First-principles data

Task: estimate the PBEsol result for MgZnO2 in P-6m2, hexagonal (-2% biaxial strain parallel to (0001)).
Answer: volume 11 Å³/atom

Q: What does PBEsol give for rock-salt RbCl in Fm-3m, cubic?
A: The density is 2.870 g/cm³, the mean distance to the nearest neighbour is 3.270 Å, the lattice constant a is 6.541 Å and the mean distance from the Rb site to its 6 nearest neighbours is 3.270 Å.
Experiment gives RbCl (Fm-3m) a density of 2.76 g/cm³ (cubic, 298 K) and a = 6.55 Å.

Task: estimate the PBEsol+D3(BJ) result for zinc-blende ZnSe.
Answer: computed smallest direct gap 1.283 eV
As measured, it has a band gap of 2.8 eV (bulk).

Q: What does r²SCAN give for Sn3SiO8 in Immm, orthorhombic?
A: The hole mass (harmonic mean over directions) is 1.408 m_e.